Calculated properties

Crystal, Symmetry, System, Functional, Remark, Result
La5PAs4, Immm, "(010) face, 12.2 Å film", vdW-DF3-opt1, doubtful: it includes the strain energy of another functional's geometry, surface energy 0.8 J/m²
ScHf2Zr4, R-3m, -, PET-OMAD-S (machine-learned potential), -, bulk modulus 83 GPa
LaLuO3, P3m1, "(11-20) face, 3.7 Å film", DFT-PBEsol, -, electron affinity 1.6 eV
BaAlGe, P-6m2, "neutral Ge antisite on the Al site (Ge_Al), 24-atom cell, from the pure elements", PET-MAD-S 1.6 (machine-learned potential), -, formation energy 0.0 eV
orthorhombic Ba2In2O5, -, "Ge replacing In (Ge_In) (6-fold site), 1 in 8", DFT-PBEsol, -, substitution energy 0.3 eV
Pd4BiAs3, Imm2, -, r2SCAN+SOC, doubtful: it includes the strain energy of another functional's geometry, formation energy -0.3 eV per atom
Ru3PtGa4, R-3m, "neutral Ga vacancy (V_Ga) (8-fold site), 32-atom cell", HSE12, "doubtful: the average over energy may be far from the value at the Fermi level itself, and can even change the other way", density of states within about 0.4 eV of the Fermi level 0.261 states/eV per atom
PdNiAu2Sn6, P21/c, "(010) face, 9.6 Å film", r2SCAN+rVV10, -, work function 4.3 eV
Ti2IrGe2, P4/mnc, -, PET-OMat-S (machine-learned potential), without LO-TO splitting, highest zone-center phonon frequency 320 cm⁻¹
Ag4TiSe4, I-42m, "vanadium replacing Ti, 1 in 4", r2SCAN+D3(BJ), -, computed widest gap near the Fermi level 0.419 eV; computed gap between filled and empty levels 0.419 eV
Mo3VTeSSe6, Pm, -, r2SCAN-L, doubtful: it includes the strain energy of another functional's geometry, formation energy -0.7 eV per atom
ZrReSe4, C2/m, -, rVV10, -, bulk modulus 41 GPa